Calculated properties

LDA predicts that Sn substituting for Ta in alpha-Ta2C (P-3m1) (1 in 18) (remark: doubtful: it includes the strain energy of another functional's geometry) has a substitution energy of 3.28 eV. HSE06 predicts that a (010) slab of BiGaO3 (Pmc21) (d_slab = 11.8 Å) has a surface energy γ of 0.98 J/m². r2SCAN+D3(BJ) predicts that WMoS3Se (P-3m1) has a computed max. energy gap near EF of 0.676 eV and a computed gap between the highest occupied and lowest unoccupied levels of 0.676 eV. LDA gives TaW2S4Se2 (Cm) a computed band-gap energy of 0.00 eV. PBEsol predicts that a (0001) slab of YLuO3 (R-3) (d_slab = 9.9 Å) has a surface energy γ of 1.53 J/m². HSE06 gives CdHg4Se3Te2 (Cm) a computed gap between the highest occupied and lowest unoccupied levels of 0.046 eV. PBEsol predicts that Ag substituting for Zn (Ag_Zn) (next to 4 Mn and 8 Zn) in MnAuZn6 (P4/mmm) (Ag doping level: 8.33%) has a density of states N(E) averaged over approximately EF ± 0.4 eV of 0.344 states/eV per atom, a spin polarization ratio near the Fermi energy of -23.23 %, a total spin moment ms of the cell of 6.266 Bohr magnetons and a largest on-site spin moment of 3.167 Bohr magnetons. HSE06 gives a thin (110)-oriented layer of MgZrZn2 (~9 Å thick, outermost Mg replaced by In) a density of states N(E) averaged over approximately EF ± 0.2 eV of 0.466 states/eV per atom.